Simulation summary

Calculations on cubic O$_{3}$SrTi (Pm$\bar{3}$m) (-2% biaxial strain in the (111) plane) with DFT-LDA yield a strain energy of 12.08 meV atom⁻¹ and a ⟨σ$_{∥}$⟩ (tension positive) of -8.430 GPa.
Calculations on tetragonal Al$_{2}$Co$_{4}$NbTi (P$\bar{4}$m2) (+1% biaxial strain in the (001) plane) with DFT (PBE) yield a strain energy of 1.886 meV atom⁻¹ and a ⟨σ$_{∥}$⟩ (tension positive) of 2.507 GPa.
With r2SCAN meta-GGA, we obtain for NaNbN2 (R-3m) (+3% biaxial strain in the (0001) plane) a strain energy of 30.70 meV atom⁻¹ and a ⟨σ$_{∥}$⟩ (tension positive) of 13.31 GPa.
Calculations on Ruddlesden-Popper O$_{4}$Sr$_{2}$Zr (-3% biaxial strain in the (001) plane) with rigid-ion Morse (force field) yield a strain energy of 31.97 meV atom⁻¹ and a ⟨σ$_{∥}$⟩ (tension positive) of -11.68 GPa.
With PET-OMat-S (machine-learned potential), we obtain for trigonal AlIn$_{2}$P$_{3}$ (P3m1) (+1% biaxial strain in the (11-20) plane) a strain energy of 2.011 meV atom⁻¹ and a ⟨σ$_{∥}$⟩ (tension positive) of 1.315 GPa.
With DFT (PBEsol), we obtain for orthorhombic N$_{2}$NbTa (Imm2) (-1.5% biaxial strain in the (001) plane) a strain energy of 13.66 meV atom⁻¹ and a ⟨σ$_{∥}$⟩ (tension positive) of -13.56 GPa.
With DFT (PBEsol), we obtain for AlNbO4 (Imm2) (+3% biaxial strain in the (001) plane, other dimensions held) a strain energy of 25.18 meV atom⁻¹ and a ⟨σ$_{∥}$⟩ (tension positive) of 7.465 GPa.
With PET-OMAD-S (machine-learned potential), we obtain for In2BSb3 (P-3m1) (-2% biaxial strain in the (11-20) plane) a strain energy of 4.218 meV atom⁻¹ and a ⟨σ$_{∥}$⟩ (tension positive) of -1.379 GPa.
With EAM (force field), we obtain for monoclinic Ag$_{2}$Al$_{3}$Co$_{2}$ (Cm) (-2% uniaxial strain along [001]) (remark: doubtful: it relaxed to a cell whose proportions differ from the given one's by over 8%) a strain energy of 3.001 meV atom⁻¹ and a σ (uniaxial, tension positive) of -3.189 GPa.
Calculations on cubic AlCo$_{4}$CuSe$_{8}$ (F$\bar{4}$3m) (-1% uniaxial strain along [111]) with MACE-MPA-0 (machine-learned potential) yield a strain energy of 0.659 meV atom⁻¹ and a σ (uniaxial, tension positive) of -1.134 GPa.
Calculations on trigonal GeSe$_{6}$Sn$_{2}$ (P$\bar{3}$1m) (-1.2% biaxial strain in the (0001) plane) with rev-vdW-DF2 yield a strain energy of 2.932 meV atom⁻¹ and a ⟨σ$_{∥}$⟩ (tension positive) of -1.531 GPa.
With rigid-ion Morse (force field), we obtain for Ruddlesden–Popper O$_{10}$Sr$_{4}$Ti$_{3}$ (+1.6% uniaxial strain along [100]) a strain energy of 1.535 meV atom⁻¹ and a σ (uniaxial, tension positive) of 2.354 GPa.
Calculations on 4H-Ge (+2.4% biaxial strain in the (0001) plane, other dimensions held) with GFN1-xTB (tight binding) yield a strain energy of 13.51 meV atom⁻¹ and a ⟨σ$_{∥}$⟩ (tension positive) of 3.443 GPa.
Calculations on TiSnS2Se2 (P3m1) (-3% biaxial strain in the (0001) plane) with MACE-MPA-0+D3(BJ) (machine-learned potential) yield a strain energy of 20.32 meV atom⁻¹ and a ⟨σ$_{∥}$⟩ (tension positive) of -5.146 GPa.
Calculations on α-quartz GeO$_{2}$ (P3$_{2}$21) (+1.5% biaxial strain in the (11-20) plane, other dimensions held) with rigid-ion Morse (force field) yield a strain energy of 0.896 meV atom⁻¹ and a ⟨σ$_{∥}$⟩ (tension positive) of 0.607 GPa.
With PET-OMat-S (machine-learned potential), we obtain for rhombohedral La$_{2}$Zn$_{17}$ (R$\bar{3}$m) (+1.5% uniaxial strain along [1-100]) a strain energy of 1.239 meV atom⁻¹ and a σ (uniaxial, tension positive) of 1.533 GPa.
With GFN1-xTB (tight binding), we obtain for monoclinic AlB$_{5}$N$_{6}$ (Cm) (+2.4% biaxial strain in the (001) plane) a strain energy of 16.98 meV atom⁻¹ and a ⟨σ$_{∥}$⟩ (tension positive) of 15.97 GPa.
Calculations on trigonal F$_{3}$LiNa$_{2}$ (P$\bar{3}$m1) (+2% biaxial strain in the (0001) plane) with RPBE yield a strain energy of 2.609 meV atom⁻¹ and a ⟨σ$_{∥}$⟩ (tension positive) of 1.711 GPa.
Calculations on orthorhombic BaO$_{6}$PbTi$_{2}$ (Pmm2) (-2% uniaxial strain along [001]) with SevenNet-0 (machine-learned potential) (remark: doubtful: it relaxed to a cell whose proportions differ from the given one's by over 8%) yield a strain energy of 0.127 meV atom⁻¹ and a σ (uniaxial, tension positive) of -0.149 GPa.
With rigid-ion Morse (force field), we obtain for monoclinic Mg$_{2}$O$_{5}$Zn$_{3}$ (Cm) (+1.5% uniaxial strain along [100]) a strain energy of 1.164 meV atom⁻¹ and a σ (uniaxial, tension positive) of 2.118 GPa.
Calculations on trigonal CNTiW (P$\bar{3}$m1) (-0.75% biaxial strain in the (0001) plane) with r2SCAN meta-GGA (remark: doubtful: it includes the strain energy of another functional's geometry) yield a strain energy of 6.783 meV atom⁻¹.
With DFT-LDA, we obtain for rhombohedral S$_{7}$SeSn$_{4}$ (R3m) (-0.8% biaxial strain in the (10-10) plane) a strain energy of 0.944 meV atom⁻¹ and a ⟨σ$_{∥}$⟩ (tension positive) of -0.763 GPa.
Calculations on cubic CdIn$_{4}$O$_{8}$Zn (F$\bar{4}$3m) (+0.75% uniaxial strain along [001]) with r2SCAN meta-GGA yield a strain energy of 0.238 meV atom⁻¹ and a σ (uniaxial, tension positive) of 0.793 GPa.
With PET-MAD-S 1.6 (machine-learned potential), we obtain for trigonal AlIn$_{5}$N$_{6}$ (P3m1) (-1.5% biaxial strain in the (0001) plane) a strain energy of 5.737 meV atom⁻¹ and a ⟨σ$_{∥}$⟩ (tension positive) of -4.276 GPa.